Computed values

Compound & Symmetry & Case & Theory & Electronic density of states near the Fermi level (within about 0.4 eV) [states/eV per atom] \\
\hline
Ag3 Hf2 Pd1 & P4mm & - & PBEsol & 0.415 \\
Ba2TaS2Se2 & I4/mmm & - & r2SCAN+rVV10 & 0.365 \\
Hf1 Pt8 & I4/mmm & neutral O interstitial defect (Oᵢ), 27-atom cell & HSE06 & 0.699 \\
Cr3 Nb2 Si1 & P6₃/mmc & neutral Nb vacancy (V_Nb), 36-atom cell & SCAN+rVV10 & 0.653 \\